Calculated properties

## Sm2CrAlO6 (P4/mmm), P = 4.5 GPa
DFT (PBE) results
atomic volume: 10.7 Å³/atom

## ordered Ge0.25Si0.75O2 (C2)
SCAN results
atomic volume: 14.1 Å³/atom